Q: What does r²SCAN give for PdHf8Ge4Te8 (R-3m)?
A: The mean linear thermal expansion coefficient at room temperature within the full quasi-harmonic approximation (r2SCAN) is 12.4 ppm/°C and the r²SCAN fraction of the positive part of CTE(300 K) compensated by modes with γ_i < 0 is 0.00 %.

Task: estimate the r²SCAN+U result for MgMnV2O8 (C2/m).
Answer: volume 11.6 Å³ per atom

Task: estimate the r²SCAN result for Hf6Ni7Ga16 (Fm-3m).
Answer: D_calc 10.12 g/cm^3, energy relative to competing phases 42 meV/atom, cohesive energy E_c 4.49 eV atom⁻¹ and density of states at the Fermi level 0.30 per eV per atom

Q: What does r²SCAN give for CoNiGe (P6_3/mmc)?
A: The volume is 11.6 Å³ per atom.

Task: estimate the an optimally tuned hybrid (PBE-based, with a spin-orbit correction) result for (AsH3)(H2S)7(As4S4)4 (P1).
Answer: computed direct–fundamental bandgap difference (optimally tuned hybrid functional) 0.00 eV

Task: estimate the r²SCAN result for Hf2Zr2TiSi4 (P41212).
Answer: volume 17.4 Å³ per atom

Q: What does r²SCAN give for PtTi5O12 (P21212)?
A: The D_calc is 5.59 g/cm^3, the energy relative to competing phases is 23 meV/atom and the cohesive energy E_c is 6.36 eV atom⁻¹.

Q: What does r²SCAN give for Ag3Sc2V3O12 (Ia-3d)?
A: The formation enthalpy is -2.37 eV atom⁻¹.

Q: What does r²SCAN give for Ti2WReC4 (P-6m2) (NSP calculation)?
A: The volume is 10.0 Å³ per atom.

Task: estimate the r²SCAN result for Y11Ge10 (I4/mmm).
Answer: bulk modulus B_0 78 GPa

Task: estimate the the study of doping limits (r²SCAN, against HSE06's band edges) result for Zn4BeO5 (Cmc2_1).
Answer: p-type pinning energy relative to the VBM 0.20 eV and depth of the n-type pinning level below the bottom of the conduction band -1.05 eV

Task: estimate the HSE06 result for zinc-blende BePo.
Answer: computed band gap E_g 2.21 eV

Q: What does G0W0 from r²SCAN give for Ba4CaTeO8 (Cmmm)?
A: The one-shot GW band gap is 4.90 eV.

Task: estimate the r²SCAN result for the (11-20) facet of LiCa2ZnAsTe2 (R3m).
Answer: surface energy per unit area 0.57 J/m^2

Q: What does r²SCAN+rVV10 give for ordered InTe0.5Se0.5 (R3m)?
A: The modulus of rigidity is 14 GPa and the Young's modulus of elasticity is 35 GPa.

Task: estimate the a learned potential, on a structure that the potential relaxed and DFT didn't result for Ta9C6Sb2 (P-31m).
Answer: equilibrium volume V_0 from ML force field relaxation only (no DFT relaxation) 14.41 Å³ per atom, MLIP formation energy (MLIP-relaxed structure, no DFT relaxation) -0.439 eV atom⁻¹ and ΔE_MLIP vs. competing phases (MLIP-relaxed, not DFT-relaxed) 225 meV/atom

Q: What does evGW0 give for LaGeTaO6 (P312)?
A: The computed band gap E_g is 6.10 eV.

Q: What does r²SCAN+rVV10 give for the (100) facet of PbCl2-type SnCl2?
A: The surface energy per unit area is 0.26 J/m^2.

Task: estimate the r²SCAN result for Li3Ru17 (P-6m2).
Answer: mean specific surface energy of the Wulff polyhedron 1.44 J/m^2, surface area fraction of the dominant form on the equilibrium crystal shape 64 %, ECS flatness 3.31, elongation of the Wulff shape 1, Wulff crystal sphericity 0.71 and nanoparticle formation energy (size 5 nm) 0.248 eV atom⁻¹

Q: What does r²SCAN give for Nb2B3Sb (Cmmm)?
A: The formation enthalpy is -0.59 eV atom⁻¹.

Task: estimate the HSE06 result for Sr16Co7PdMo8O48 (P-1).
Answer: volume 12.4 Å³ per atom

Task: estimate the r²SCAN result for ordered Ba0.5Sr1.5GaNbO6 (P4_2/mcm).
Answer: volume 12.5 Å³ per atom

Task: estimate the r²SCAN+U+rVV10 result for NaCuO2 (Cmcm).
Answer: bulk modulus B_0 61 GPa

Q: What does r²SCAN give for Bi3GeVMoO12 (P2)?
A: The volume is 13.4 Å³ per atom.